Task: estimate the MVS result for Eu2O2S (space group P-3m1, no. 164).
Answer: net spin moment 2.4 μB per atom